HSE06+D3(BJ) predicts that In5Ga3Se6S2 (P3m1) has a calculated maximum bandgap in the neighbourhood of the Fermi energy of 1.397 eV and a calculated occupied-unoccupied gap of 1.397 eV.

DFT (PBEsol) gives Bi replacing Te (6-fold site) in CsYZnTe3 (Cmcm) (1 in every 18 substituted) a calculated maximum bandgap in the neighbourhood of the Fermi energy of 0.865 eV and a calculated occupied-unoccupied gap of 0.000 eV.

HSE06 hybrid DFT predicts that ordered PtS0.5Se0.5 (P-4m2) has a calculated maximum bandgap in the neighbourhood of the Fermi energy of 1.370 eV and a calculated occupied-unoccupied gap of 1.370 eV.

r2SCAN+rVV10 gives TeSO4 (Cc) a calculated maximum bandgap in the neighbourhood of the Fermi energy of 3.438 eV and a calculated occupied-unoccupied gap of 3.438 eV.

r2SCAN+D3(BJ) gives CdHg3ZnS5 (Cm) a calculated maximum bandgap in the neighbourhood of the Fermi energy of 0.362 eV and a calculated occupied-unoccupied gap of 0.362 eV.

B3PW91 predicts that Ca2SnO4 (Pbam) has a calculated maximum bandgap in the neighbourhood of the Fermi energy of 4.812 eV and a calculated occupied-unoccupied gap of 4.812 eV. When it is measured, the band gap is 5.05 eV.

HSE06 hybrid DFT gives neutral Se on the S site in KBiSSe (R3m) (28-site supercell) a calculated maximum bandgap in the neighbourhood of the Fermi energy of 1.885 eV and a calculated occupied-unoccupied gap of 1.885 eV.

PBE0-1/3 predicts that neutral P on the Al site (4-fold site) in Al2NP (Pmn2_1) (32-site supercell) has a calculated maximum bandgap in the neighbourhood of the Fermi energy of 2.692 eV and a calculated occupied-unoccupied gap of 2.692 eV.